DFT results

crystal	space group	method	remark	highest phonon wavenumber at q = 0 (without LO–TO splitting) [cm^-1]
ScAsS3	R3c	PET-OMat-S (machine-learned potential)	without LO-TO splitting	357
CsPS2	R-3m	MACE-MPA-0 (machine-learned potential)	without LO-TO splitting	294